## bare Pt(111) as against amorphous HfO2 with 6.7 × 10¹⁴ OH/cm², initial uptake of MoO2Cl2 after the inhibitor 3-hexyne (100 Pa; a layer with a one-molecule gap in each cell wherever it stays), gas-phase precursor at a pressure of 10 Pa
transition-state theory on rev-vdW-DF2//r2SCAN+rVV10 (no better than guessing on published processes) results
remark: this method missed its lab check on sticking probabilities; first steps on ideal surfaces, not a film's selectivity; one patch of a glass that a learned potential made; the limits are for a further step that takes 1 s or no time; this approach missed its lab check on selectivity; uptake on Pt(111) is rough
lower limit of the common logarithm of the Pt(111)-to-HfO2 uptake-rate ratio at 250 °C: -7.2
lower limit of the common logarithm of the Pt(111)-to-HfO2 uptake-rate ratio at 400 °C: -9.4
lower limit of the common logarithm of the Pt(111)-to-HfO2 uptake-rate ratio at 550 °C: -10.4
maximum log10 ratio of uptake rates, Pt(111) over HfO2, at 250 °C (upper bound): 0.0
maximum log10 ratio of uptake rates, Pt(111) over HfO2, at 400 °C (upper bound): 0.1
maximum log10 ratio of uptake rates, Pt(111) over HfO2, at 550 °C (upper bound): 0.3